Computed values

Calculations on the (101) surface of Ta3IrRh2 (P4/mmm) (11.0 Å film) with HISS yield a work function φ of 4.27 eV.

Calculations on Cu2HgSiS4 (Pmn21) with RS-DDH+SOC yield a calculated largest eigenvalue gap in the neighborhood of the Fermi level of 1.577 eV and a calculated energy gap between occupied and unoccupied states of 1.577 eV.

With PBEsol, we obtain for In3VO4 (Imm2) (remark: doubtful) an electron effective mass m* of 0.55 m_e.

Calculations on SrPbBaBN3 (I4/mmm) with r2SCAN yield an electron effective mass m* of 0.30 m_e.

Calculations on a neutral N vacancy (V_N) (next to 2 N, 3 Ti and 3 Zr) in HfZr2TiN4 (P3m1) (32-atom host supercell) with r2SCAN yield a mean density of states in a window of roughly ±0.4 eV centred on EF of 0.337 states/eV per atom.

With optB88-vdW, we obtain for the (110) Sc4PdAg3 surface (P4/mmm) (t_film = 11.8 Å) a work function φ of 3.75 eV.

Calculations on the (001) surface of SrMnZrN3 (P21/m) (14.6 Å film) with HISS yield a max. atomic spin moment ms of 2.567 μB.

With HSEsol, we obtain for the (001) CaIrIn4 surface (Pmma) (t_film = 22.3 Å) a work function φ of 3.51 eV.